At the r²SCAN level, B2 Ca1 In1 O6 (R-3) shows a slope of ln(magnetic moment) vs. ln(volume) of 0.13 and a bulk modulus B of 106 GPa.

At the r²SCAN level, Ho1 Mn2 (Fd-3m) (remark: 4f moments left out) shows a slope of ln(magnetic moment) vs. ln(volume) of 0.69 and a bulk modulus B of 57.1 GPa.